According to r2SCAN, O vacancy with added H near the amorphous HfO2/amorphous Al2O3 interface (1.9 Å into the a-HfO2 from interface 1) (remark: one site in one model; a metastable level in HSE06; the same calculation in HSE06 missed its lab check) has a defect level (+1/0) above E_V of a-HfO2 of 3.52 eV and a defect level (0/-1) above E_V of a-HfO2 of 3.45 eV.